Computed values

* Ag3 As1 in Pmm2, no. 25, +2% biaxial strain in the (001) plane, other dimensions held: rev-vdW-DF2 DOS within ~0.2 eV of E_F 0.319 states/eV per atom, average v_F 6.989 10⁵ m/s, E_strained − E_unstrained 8.460 meV/atom, average of the two in-plane principal stresses (tension taken as positive) 3.512 GPa
* Fe1 Na1 O6 Sn2 in C2/c, no. 15, +1.6% biaxial strain in the (001) plane: optB88-vdW (remark: not the ground state) maximum local spin moment 4.022 Bohr magnetons
* ordered In1.5Ga0.5O3 in R3, no. 146, +1.2% biaxial strain in the (0001) plane: HSEsol calculated lowest direct bandgap 2.582 eV
* BaFe2TiO6 in R3, +2% uniaxial strain along [0001]: r2SCAN meta-GGA V/N 11.9 Å3/atom
* Nb2 Ti7 in P-6m2, no. 187, -0.8% uniaxial strain along [0001]: DFT (PBE) average lateral strain 0.192 %
* TeBr2 in P42/mnm, at 4 GPa: r2SCAN+D4 direction-averaged hole mass m_h (harmonic mean) 0.331 m_0
* ordered Ge0.5Si2.5N4 in I-4, no. 82: GFN1-xTB (tight binding) average electron effective mass 0.93 m_0
* Hf6 O1 in P-31c, no. 163, +1% biaxial strain in the (0001) plane: DFT (PBEsol) V/N 19.2 Å3/atom